r2SCAN gives a two-dimensional structure of Hf$_{3}$Ti$_{2}$S$_{5}$Se$_{5}$ (space group Cm) (2 layers) an ionization energy of 5.85 eV.
HSE03 gives MgCuInTe$_{3}$ (space group Cm) a computed smallest direct gap of 1.222 eV.
PBEsol gives the (010) surface of Pd3Ag4 (space group Immm) (7.9 Å film) (remark: doubtful) a work function of 4.83 eV.
r2SCAN predicts that Ta$_{3}$MoGa$_{2}$C$_{2}$(11$\bar{2}$0) surface (space group P3m1) (7.7 Å film) has a computed band gap of 0.00 eV.
HSE06 predicts that Mg$_{3}$Y$_{3}$CuGe$_{2}$(10$\bar{1}$0) surface (space group P$\bar{6}$2m) (12.4 Å film) has a density of states within about 0.2 eV of the Fermi level of 0.388 states/eV per atom.
r2SCAN gives neutral Ni_Sn in orthorhombic FeNiO4Sn (space group Imma, No. 74) (28-atom cell) a mean outward shift of the defect site's first shell of neighbours of 0.028 Å and a largest shift of a host atom of 0.209 Å.
r2SCAN gives LaYO3 (space group R-3) a volume of 16.0 Å³/atom.
HSE06 predicts that a neutral selenium-on-tellurium antisite defect (SeTe) (site 5 of 5) in Ge$_{8}$SSe$_{2}$Te$_{5}$ (space group Pm) (32-atom cell, from the pure elements) has a defect formation energy of -0.20 eV.